DFT results

crystal, space group, system, method, calculated VBM–CBM gap [eV]
tantalum niobium boride (TaNb₃B₄), "Pm3̄m, No. 221", -, WC, 0.00
C₄N₅Se₃, "P1̄, No. 2", -, HSE06+D3(BJ), 0.00
Nb-Fe-Co compound NbFe₂Co₈, "C2/m, No. 12", -, HSE06 hybrid DFT, 0.00
C₂H₈ClN₅O, "P1̄, No. 2", under an applied pressure of 2 GPa, rVV10, 4.14
Mg-Y-Ni compound MgYNi₂, "P6₃/mmc, No. 194", -, r2SCAN meta-GGA, 0.00
yttrium molybdenum oxide (Y₂Mo₂O₇), "Fd3̄m, No. 227", "(001) in-plane biaxial strain of +2%, no out-of-plane cell relaxation", PBEsol+DMFT, 0.00
Ir3Si2, P-3m1, +2% biaxial strain in the (0001) plane, HSE12s, 0.00
Sn₅STe₄, "R3̄m, No. 166", -, r2SCAN+rVV10, 0.00
strontium nickel copper arsenide (Sr₂NiCuAs₂), "P6̄m2, No. 187", -, PBEsol+SOC, 0.00
CdMgCa₂Sr₂P₄, "Cm, No. 8", under uniaxial strain of -1% in the [100] direction, HSE06 hybrid DFT, 1.83
VWS2Se2, P-3m1, -, HSE03, 0.00
Pd4NiAuSn2, Pmmm, -, DFT (PBEsol), 0.00
C₇H₇BrO₄, "P1̄, No. 2", -, rVV10, 2.55
gallium bismuth selenide (GaBiSe₄), "Cmmm, No. 65", -, HSE06 hybrid DFT, 0.00
Ca3MoO6, C2/m, -, r2SCAN meta-GGA, 2.71
platinum nickel fluoride (PtNiF₂), "R3̄m, No. 166", +3.6% isotropic strain within the (0001) plane, PBEsol+DMFT, 0.00
LuInPbCl6, P312, -, HSE06 hybrid DFT, 4.70
FeRuGa, P1, -, HSE06 hybrid DFT, 0.00
magnesium cadmium sulfide (MgCd₃S₄), "P2₁/m, No. 11", -, HSEsol, 1.45
VP4, C2/c, "+1.5% biaxial strain in the (100) plane, other dimensions held", r2SCAN meta-GGA, 0.00
rutile molybdenum(IV) oxide, "P4₂/mnm, No. 136", +0.75% isotropic strain within the (110) plane, HSE06 hybrid DFT, 0.00
rubidium orthosilicate (Rb₄SiO₄), "P1̄, No. 2", under uniaxial strain of -3% in the [100] direction, DFT (PBEsol), 2.81
yttrium indium sulfide (Y₄InS₃), "I4/mmm, No. 139", -, HSEsol, 0.00
CsCl-type GaCo, -, under an applied pressure of 15 GPa, DFT-LDA, 0.00
mercury tantalum oxide (HgTa₂O₆), "P4₂/mnm, No. 136", +1.5% isotropic strain within the (001) plane, HSE06 hybrid DFT, 3.96
Hf-Rh-Au-Al compound Hf₃Rh₂AuAl₃, "P6̄2m, No. 189", -, DFT (PBEsol), 0.00
KNa2YCl6, R3, -, r2SCAN meta-GGA, 5.94
Al2Ti2O7, C2/c, +2.25% uniaxial strain along [001], HSE12, 6.05
niobium chromium aluminum carbide (Nb₃CrAl₂C₂), "P3m1, No. 156", -, BEEF-vdW, 0.00
barium osmium nitride (Ba₂OsN₂), "I4/mmm, No. 139", -, mBEEF, 0.31
strontium silver zinc phosphide (Sr₃Ag₂Zn₂P₄), "P3̄m1, No. 164", "(101̄0) in-plane biaxial strain of +2.4%, no out-of-plane cell relaxation", r2SCAN meta-GGA, 0.00
Zr-Ag-Zn compound Zr₆AgZn, "Pm3̄, No. 200", -, OFR2, 0.00